Calculated properties

## aluminum nitride, O(N)-Y(Al) pair, net charge +1 e
r2SCAN results
Bader charge of one Al atom 3.4 Å from the defect center: 2.40 e
average net Bader charge of 2 nitrogen atoms at a distance of 3.5 Å from the defect centre: -2.40 e
average net Bader charge of 2 nitrogen atoms at a distance of 3.8 Å from the defect centre: -2.39 e
Bader charge of one Al atom 4.7 Å from the defect center: 2.40 e